Q: What does HSEsol+SOC give for Pt$_2$YBa (P4/mmm)?
A: The density of states within about 0.2 eV of the Fermi level is 0.361 states/eV per atom and the mean Fermi velocity is 6.435 10⁵ m/s.